DFT (PBEsol) predicts that Pt2FePd (Imm2) has an average DOS within approximately ±0.2 eV of the Fermi level of 1.107 states/eV per atom, a ⟨v_F⟩ of 3.142 10⁵ m/s, a DOS spin polarization near E_F of -19.94 % and a largest atomic spin magnetic moment of 3.151 μB.
rMS-RPBEl gives Mg2MnCl6 (C2/m, #12) (magnetic moments reversed on every other (010) plane) a largest atomic spin magnetic moment of 4.524 μB.
SevenNet-l3i5 (machine-learned potential) gives Be2CuGaTe4 (I-42m) a Hill shear modulus of 22.89 GPa, an aggregate Young's modulus Y (VRH) of 58.95 GPa, a C11 of 63.91 GPa, a C12 of 37.11 GPa, a C13 of 35.99 GPa and a C33 of 70.61 GPa.
DFT (PBEsol) predicts that Ta4P5 (I4/m, #87) has a V/N of 16.5 Å^3/atom.
DFT (PBEsol) predicts that SrNiGa6 (P4/mmm, #123) has a frequency of the lowest Γ-point optical mode (negative values denote imaginary frequencies) of 65.04 1/cm.
LAK predicts that BaSrMgH6 (P3m1) has a computed band-gap energy of 3.64 eV.
PBEsol+DMFT gives LaMnAl4 (Pmma) a largest paramagnetic-state d-shell local moment at long times of 1.584 μB, a max. instantaneous d moment of 2.377 μB and a mass enhancement factor of 3.068.
DFT-LDA predicts that Ru2CuNiAl4 (P4mm, #99) has an average DOS within approximately ±0.2 eV of the Fermi level of 0.522 states/eV per atom.
PET-OMat-S (machine-learned potential) gives Hg4SSeTe2 (C2/m, #12) an E_f of 0.02 eV atom⁻¹.
HSE06 hybrid DFT predicts that an atomically thin sheet of CoCrS2Br2 (uniaxially strained by -1% along a shortest lattice vector) has a computed band-gap energy of 1.40 eV.
r²SCAN+rVV10 gives Ni5TlP (P4/mmm, #123) a V/N of 12.3 Å^3/atom.
r2SCAN meta-GGA predicts that Nb3VAu2 (P-1) has a computed band-gap energy of 0.00 eV.
HSE06 hybrid DFT predicts that K4Au2PBi (Amm2) (+1% uniaxial strain along [100]) has a computed E_g (direct) of 1.560 eV, a total energy per atom referenced to zero strain of 0.448 meV/atom and a longitudinal stress in uniaxial tension (+) or compression (−) of 0.121 GPa.
r2SCAN meta-GGA gives Hf6CoSe2 (P-62m, #189) (uniaxially strained by +2.4% along [1-100], zero transverse strain) an average DOS within approximately ±0.2 eV of the Fermi level of 0.496 states/eV per atom, a total energy per atom referenced to zero strain of 6.889 meV/atom and a longitudinal stress in uniaxial tension (+) or compression (−) of 4.906 GPa.
r2SCAN meta-GGA gives Li3AsO4 (P-43n, #218) (under biaxial strain of +1.5% in the (001) plane) a directionally averaged hole effective mass (harmonic mean) of 1.828 mₑ, a median energy of optical transitions of 10.79 eV, a total energy per atom referenced to zero strain of 2.015 meV/atom and an average of the two in-plane principal stresses (tension taken as positive) of 2.352 GPa.
WC predicts that Hf5Ru3 (P4/mmm) has an average DOS within approximately ±0.2 eV of the Fermi level of 0.703 states/eV per atom.